Calculated properties

compound	space group	functional	result
InPbSb	Cm	DFT-PBEsol	mean atomic volume 28.6 Å³ per atom
VAu3	P63/mmc, No. 194	DFT-r2SCAN	unit-cell parameter a 5.815 Å; unit-cell parameter c 4.666 Å; crystal density 15.60 g cm⁻³; average distance from each atom to its closest neighbor 2.858 Å